First-principles data

| Crystal | Symmetry | Case | Theory | Result |
|---|---|---|---|---|
| RaSrCaFeO6 | F-43m | - | OFR2 | density of states within about 0.2 eV of the Fermi level 0.410 states/eV per atom; spin polarisation near the Fermi level -99.37 %; largest spin moment on one atom 2.239 μB |
| Ni5Ta | F-43m | - | SevenNet-l3i5 (machine-learned potential) | formation energy -0.20 eV per atom |
| Ba4BiPS | I4mm | at a pressure of 1 GPa | HSE | computed smallest direct gap 1.147 eV |
| Cu3Mo4 | Fmmm | - | HSE | volume 13.9 Å³ per atom |
| MgHg2ZnTe4 | Pmm2 | - | PET-OMAD-S (machine-learned potential) | shear modulus (Hill average) 12.59 GPa; Young's modulus (Hill average) 34.24 GPa; Poisson's ratio (Hill average) 0.360; longitudinal speed of sound in a polycrystal 2.999 km/s; transverse speed of sound in a polycrystal 1.404 km/s; elastic Debye temperature 147.4 K |
| BrFGe | C2/m | - | DD-PBE0 | computed smallest direct gap 4.316 eV |
| Al4B3P7 | Imm2 | - | GGA-PBEsol | volume 16.2 Å³ per atom |
| Cd4MgPbSe4Te2 | Pmm2 | at a pressure of 3 GPa | HSE | volume 30.4 Å³ per atom |
| As2La2Pd | P6_3/mmc | - | WC | density of states within about 0.2 eV of the Fermi level 0.234 states/eV per atom |
| AgSr5 | P4/mmm | - | PET-MAD-S 1.6 (machine-learned potential) | shear modulus (Hill average) 9.90 GPa; Young's modulus (Hill average) 24.11 GPa; elastic constant C11 33.10 GPa; elastic constant C12 0.52 GPa; elastic constant C13 8.73 GPa; elastic constant C33 25.79 GPa |
| Hf2Te6Ti | C2/m | - | rev-vdW-DF2 | density 7.507 g/cm³; mean distance to the nearest neighbour 2.829 Å; lattice constant a 14.91 Å; lattice constant b 3.870 Å; lattice constant c 9.434 Å; β of the conventional cell 107.9 ° |
| Co2Ni2Pt3 | R3m | - | BEEF-vdW | density of states within about 0.2 eV of the Fermi level 1.224 states/eV per atom; spin polarisation near the Fermi level -65.42 %; largest spin moment on one atom 1.850 μB |